Relaxed structures from a DFT study of these cases:
- the reaction Hf* + NH3(g) → Hf(NH3)* at a top Hf atom (originally bonded to 6 F) on amorphous HfOF2
- the reaction Hf(NH3)* + 4 F* → Hf vacancy + HfF4(NH3)(g) at a top Hf atom (originally bonded to 6 F) on amorphous HfOF2
- the reaction Hf* + 4 F* → Hf vacancy + HfF4(g) at a top Hf atom (originally bonded to 6 F) on amorphous HfOF2
- the reaction Hf* + 4 F* + NH3(g) → Hf vacancy + HfF4(NH3)(g) at a top Hf atom (originally bonded to 6 F) on amorphous HfOF2
- a top Hf atom (originally bonded to 6 F) carrying 1 NH3 on amorphous HfOF2

They can include metastable forms and reference structures, such as a clean host or a free molecule. Learned potentials proposed many of the starting structures, and made any amorphous part.

A slab (F52H3Hf26NO26), relaxed in r2SCAN+rVV10 with the first 36 atoms held:
108
Lattice="11.8 0 0 0 11.8 0 0 0 32.5" pbc="T T F"
F 8.302 3.018 6
F 3.425 2.494 6.614
F 1.346 1.052 7.099
F 0.21 4.776 7.08
F 6.943 0.965 7.198
F 10.165 1.207 7.404
F 5.303 10.45 7.397
O 11.278 10.572 7.471
O 2.032 9.123 7.688
Hf 8.49 2.426 7.787
F 11.496 7.227 7.981
Hf 2.991 1.745 8.289
F 5.58 5.36 8.307
F 3.144 11.524 8.331
F 10.253 3.521 8.374
Hf 11.736 0.439 8.486
Hf 0.27 9.194 8.462
Hf 3.799 9.376 8.499
O 4.122 7.472 8.623
O 7.626 3.801 8.783
Hf 11.379 5.32 8.775
F 4.939 1.356 8.904
F 7.758 10.149 8.856
Hf 6.371 11.631 8.862
F 3.465 3.66 9.016
F 1.748 5.72 8.99
F 9.46 5.774 9.131
O 8.056 1.02 9.328
O 1.35 1.747 9.431
Hf 3.831 5.732 9.371
F 10.28 8.85 9.618
Hf 7.201 5.455 9.745
O 7.505 7.398 9.68
O 0.691 10.729 9.743
O 5.174 10.18 9.813
O 10.751 1.074 10.111
F 0.126 4.131 10.291
F 2.73 9.267 10.293
Hf 8.412 8.9 10.496
F 11.504 6.664 10.561
O 5.388 5.482 10.724
F 6.267 0.173 10.895
F 9.146 10.901 10.959
Hf 8.937 1.143 11.106
F 3.43 11.642 11.104
Hf 0.346 2.268 11.223
F 3.126 6.314 11.185
F 9.816 2.931 11.322
F 7.233 2.509 11.462
F 8.002 5.136 11.57
Hf 1.57 10.557 11.615
O 2.167 2.97 11.747
F 4.771 8.189 11.687
O 7.019 9.559 11.793
Hf 5.077 10.368 11.866
O 0.45 9.029 12.148
F 4.74 2.51 12.167
O 9.209 8.145 12.185
O 0.827 0.514 12.27
Hf 11.148 7.36 12.457
Hf 4.887 6.262 12.557
F 7.818 0.656 12.79
F 10.237 0.771 12.79
O 3.171 10.088 12.909
O 11.662 2.954 13.098
F 6.137 4.378 13.144
O 10.068 5.619 13.113
O 6.718 6.86 13.149
F 5.356 0.26 13.16
Hf 6.438 2.095 13.304
O 0.74 6.098 13.318
Hf 3.109 3.056 13.365
O 3.575 4.986 13.455
Hf 7.501 8.719 13.614
F 8.114 3.182 13.795
Hf 8.086 5.364 13.805
O 5.601 9.487 13.84
F 8.705 10.409 13.928
O 3.968 7.303 14.11
Hf 11.728 1.094 14.176
Hf 11.372 4.578 14.281
F 2.027 1.602 14.366
F 10.965 8.126 14.411
F 4.849 2.46 14.579
Hf 3.706 9.219 14.565
F 1.728 4.075 14.671
Hf 2.3 6.247 14.717
F 8.562 7.237 14.679
O 0.551 11.107 14.838
F 7.193 1.009 15.067
O 1.855 8.324 15.094
F 9.934 0.657 15.222
F 9.613 4.607 15.273
F 7.083 5.137 15.419
F 11.523 2.657 15.502
Hf 0.198 9.403 15.628
F 7.453 9.414 15.693
F 0.378 5.796 15.765
Hf 8.377 11.26 15.871
F 10.018 9.928 16.091
F 3.949 10.25 16.195
F 3.02 5.792 16.417
H 5.574 11.067 16.678
N 6.438 11.386 17.121
H 6.29 0.547 17.415
F 0.581 9.424 17.476
F 8.962 11.775 17.6
H 6.545 10.84 17.971

A slab (F52H3Hf26NO26), relaxed in r2SCAN+rVV10 with the first 36 atoms held:
108
Lattice="11.8 0 0 0 11.8 0 0 0 32.5" pbc="T T F"
F 8.302 3.018 6
F 3.425 2.494 6.614
F 1.346 1.052 7.099
F 0.21 4.776 7.08
F 6.943 0.965 7.198
F 10.165 1.207 7.404
F 5.303 10.45 7.397
O 11.278 10.572 7.471
O 2.032 9.123 7.688
Hf 8.49 2.426 7.787
F 11.496 7.227 7.981
Hf 2.991 1.745 8.289
F 5.58 5.36 8.307
F 3.144 11.524 8.331
F 10.253 3.521 8.374
Hf 11.736 0.439 8.486
Hf 0.27 9.194 8.462
Hf 3.799 9.376 8.499
O 4.122 7.472 8.623
O 7.626 3.801 8.783
Hf 11.379 5.32 8.775
F 4.939 1.356 8.904
F 7.758 10.149 8.856
Hf 6.371 11.631 8.862
F 3.465 3.66 9.016
F 1.748 5.72 8.99
F 9.46 5.774 9.131
O 8.056 1.02 9.328
O 1.35 1.747 9.431
Hf 3.831 5.732 9.371
F 10.28 8.85 9.618
Hf 7.201 5.455 9.745
O 7.505 7.398 9.68
O 0.691 10.729 9.743
O 5.174 10.18 9.813
O 10.751 1.074 10.111
F 0.137 4.139 10.288
F 2.748 9.284 10.297
Hf 8.422 8.897 10.507
F 11.505 6.669 10.573
O 5.405 5.447 10.733
F 6.274 0.172 10.901
F 9.161 10.892 10.949
Hf 8.93 1.132 11.1
F 3.439 11.652 11.133
Hf 0.351 2.267 11.2
F 3.142 6.309 11.186
F 9.77 2.942 11.282
F 7.25 2.507 11.568
F 8.019 5.058 11.56
Hf 1.613 10.575 11.644
O 2.192 2.932 11.736
F 4.81 8.156 11.653
O 7.041 9.559 11.801
Hf 5.051 10.313 11.889
O 0.494 9.013 12.101
O 0.829 0.54 12.233
F 4.808 2.534 12.219
O 9.232 8.119 12.198
Hf 11.199 7.416 12.472
Hf 4.897 6.255 12.565
F 10.219 0.809 12.748
F 7.827 0.596 12.807
O 3.199 10.029 12.928
O 11.635 2.995 13.048
O 10.06 5.585 13.004
O 6.779 6.856 13.094
F 5.327 0.227 13.181
O 0.706 6.05 13.323
Hf 6.443 1.976 13.373
Hf 3.114 3.004 13.358
F 6.152 4.523 13.37
O 3.582 4.929 13.406
Hf 8.196 5.383 13.615
Hf 7.489 8.738 13.628
O 5.61 9.468 13.822
F 8.019 3.22 13.929
F 8.745 10.385 13.925
Hf 11.683 1.113 14.137
O 3.975 7.262 14.087
Hf 11.358 4.563 14.266
F 1.985 1.569 14.369
F 11.05 8.175 14.43
F 4.86 2.421 14.625
F 1.71 4.011 14.619
O 0.253 11.078 14.58
Hf 2.323 6.153 14.699
F 8.487 7.079 14.737
Hf 3.704 9.161 14.711
F 7.164 0.895 15.104
O 1.855 8.11 15.064
F 9.855 0.757 15.179
F 9.475 4.699 15.204
F 11.44 2.73 15.469
Hf 0.423 9.457 15.625
F 7.567 9.327 15.68
F 2.387 10.41 15.719
F 0.383 5.676 15.782
Hf 8.504 11.193 15.912
F 10.128 9.95 16.115
F 3.102 5.614 16.352
F 4.695 9.265 16.391
H 5.871 10.517 16.917
N 6.609 11.156 17.235
H 6.205 0.281 17.347
F 0.518 9.418 17.515
F 9.088 0.062 17.592
H 6.879 10.852 18.166

A slab (F52H3Hf26NO26), relaxed in r2SCAN+rVV10 with the first 36 atoms held:
108
Lattice="11.8 0 0 0 11.8 0 0 0 32.5" pbc="T T F"
F 8.302 3.018 6
F 3.425 2.494 6.614
F 1.346 1.052 7.099
F 0.21 4.776 7.08
F 6.943 0.965 7.198
F 10.165 1.207 7.404
F 5.303 10.45 7.397
O 11.278 10.572 7.471
O 2.032 9.123 7.688
Hf 8.49 2.426 7.787
F 11.496 7.227 7.981
Hf 2.991 1.745 8.289
F 5.58 5.36 8.307
F 3.144 11.524 8.331
F 10.253 3.521 8.374
Hf 11.736 0.439 8.486
Hf 0.27 9.194 8.462
Hf 3.799 9.376 8.499
O 4.122 7.472 8.623
O 7.626 3.801 8.783
Hf 11.379 5.32 8.775
F 4.939 1.356 8.904
F 7.758 10.149 8.856
Hf 6.371 11.631 8.862
F 3.465 3.66 9.016
F 1.748 5.72 8.99
F 9.46 5.774 9.131
O 8.056 1.02 9.328
O 1.35 1.747 9.431
Hf 3.831 5.732 9.371
F 10.28 8.85 9.618
Hf 7.201 5.455 9.745
O 7.505 7.398 9.68
O 0.691 10.729 9.743
O 5.174 10.18 9.813
O 10.751 1.074 10.111
F 0.127 4.134 10.292
F 2.725 9.255 10.291
Hf 8.413 8.897 10.501
F 11.481 6.651 10.581
O 5.39 5.484 10.722
F 6.253 0.186 10.893
F 9.171 10.897 10.959
Hf 8.947 1.129 11.11
F 3.41 11.626 11.092
Hf 0.35 2.276 11.211
F 3.128 6.315 11.182
F 9.826 2.922 11.339
F 7.267 2.499 11.514
F 8.001 5.133 11.574
Hf 1.564 10.537 11.616
O 2.18 2.96 11.728
F 4.78 8.179 11.658
O 7.029 9.588 11.795
Hf 5.05 10.341 11.855
F 4.765 2.532 12.149
O 0.433 9.014 12.141
O 0.831 0.513 12.246
O 9.206 8.142 12.187
Hf 11.131 7.36 12.476
Hf 4.899 6.268 12.562
F 7.819 0.593 12.795
F 10.239 0.791 12.823
O 3.151 10.057 12.894
F 5.268 0.24 13.123
O 11.693 2.949 13.096
F 6.128 4.463 13.158
O 10.035 5.62 13.166
O 6.728 6.898 13.155
Hf 6.402 1.994 13.299
Hf 3.121 3.067 13.345
O 0.719 6.084 13.328
O 3.564 4.99 13.431
Hf 7.491 8.771 13.628
Hf 8.049 5.392 13.826
O 5.57 9.481 13.798
F 7.979 3.111 13.941
F 8.817 10.372 13.969
Hf 0.013 1.067 14.144
O 3.978 7.288 14.124
Hf 11.37 4.56 14.284
F 2.075 1.586 14.35
F 10.95 8.151 14.432
F 4.854 2.469 14.566
Hf 3.704 9.223 14.573
F 1.737 4.056 14.661
Hf 2.305 6.233 14.71
F 8.532 7.272 14.709
O 0.634 11.066 14.775
F 6.999 0.73 15.035
O 1.847 8.284 15.076
F 10.115 0.554 15.266
F 9.606 4.495 15.282
F 11.546 2.621 15.501
F 7.108 5.166 15.474
Hf 0.244 9.4 15.628
F 7.332 9.587 15.62
F 0.365 5.753 15.775
Hf 8.465 11.304 15.893
F 10.089 10.007 16.201
F 3.782 10.267 16.173
H 8.695 2.4 16.336
F 3.011 5.76 16.408
N 8.531 1.612 16.961
H 7.662 1.792 17.454
F 0.659 9.466 17.468
H 9.268 1.645 17.661
F 8.063 10.953 17.707

A slab (F52H3Hf26NO26), relaxed in r2SCAN+rVV10 with the first 36 atoms held:
108
Lattice="11.8 0 0 0 11.8 0 0 0 32.5" pbc="T T F"
F 8.302 3.018 6
F 3.425 2.494 6.614
F 1.346 1.052 7.099
F 0.21 4.776 7.08
F 6.943 0.965 7.198
F 10.165 1.207 7.404
F 5.303 10.45 7.397
O 11.278 10.572 7.471
O 2.032 9.123 7.688
Hf 8.49 2.426 7.787
F 11.496 7.227 7.981
Hf 2.991 1.745 8.289
F 5.58 5.36 8.307
F 3.144 11.524 8.331
F 10.253 3.521 8.374
Hf 11.736 0.439 8.486
Hf 0.27 9.194 8.462
Hf 3.799 9.376 8.499
O 4.122 7.472 8.623
O 7.626 3.801 8.783
Hf 11.379 5.32 8.775
F 4.939 1.356 8.904
F 7.758 10.149 8.856
Hf 6.371 11.631 8.862
F 3.465 3.66 9.016
F 1.748 5.72 8.99
F 9.46 5.774 9.131
O 8.056 1.02 9.328
O 1.35 1.747 9.431
Hf 3.831 5.732 9.371
F 10.28 8.85 9.618
Hf 7.201 5.455 9.745
O 7.505 7.398 9.68
O 0.691 10.729 9.743
O 5.174 10.18 9.813
O 10.751 1.074 10.111
F 0.127 4.135 10.292
F 2.725 9.256 10.291
Hf 8.413 8.897 10.501
F 11.48 6.65 10.582
O 5.39 5.484 10.722
F 6.256 0.185 10.894
F 9.169 10.897 10.958
Hf 8.947 1.13 11.11
F 3.413 11.626 11.093
Hf 0.348 2.275 11.211
F 3.128 6.317 11.182
F 9.825 2.923 11.338
F 7.265 2.499 11.513
F 8.001 5.134 11.575
Hf 1.565 10.536 11.616
O 2.179 2.962 11.727
F 4.78 8.18 11.658
O 7.029 9.587 11.796
Hf 5.051 10.342 11.855
F 4.764 2.531 12.148
O 0.432 9.014 12.141
O 0.834 0.513 12.245
O 9.205 8.143 12.187
Hf 11.13 7.36 12.476
Hf 4.899 6.268 12.562
F 7.822 0.598 12.798
F 10.242 0.789 12.818
O 3.151 10.058 12.895
F 5.272 0.242 13.125
O 11.692 2.948 13.096
F 6.126 4.463 13.157
O 10.034 5.62 13.168
O 6.727 6.898 13.155
Hf 6.402 1.999 13.299
Hf 3.121 3.067 13.343
O 0.718 6.085 13.329
O 3.563 4.99 13.43
Hf 7.491 8.772 13.629
Hf 8.048 5.393 13.826
O 5.569 9.481 13.799
F 7.982 3.116 13.935
F 8.817 10.373 13.968
Hf 0.016 1.066 14.142
O 3.977 7.288 14.125
F 2.077 1.586 14.35
Hf 11.369 4.559 14.285
F 10.949 8.152 14.434
F 4.855 2.471 14.566
Hf 3.704 9.223 14.573
F 1.735 4.056 14.659
Hf 2.304 6.232 14.711
F 8.532 7.272 14.709
O 0.637 11.064 14.773
F 7.003 0.738 15.039
O 1.847 8.282 15.079
F 10.119 0.552 15.258
F 9.607 4.493 15.284
F 11.546 2.618 15.5
F 7.107 5.166 15.473
Hf 0.245 9.4 15.628
F 7.333 9.591 15.62
F 0.364 5.748 15.778
Hf 8.467 11.308 15.892
F 10.089 10.011 16.201
F 3.778 10.266 16.174
H 8.759 2.403 16.347
F 3.015 5.751 16.405
N 8.557 1.616 16.964
H 7.682 1.821 17.437
F 0.657 9.468 17.468
H 9.276 1.624 17.682
F 8.06 10.96 17.705
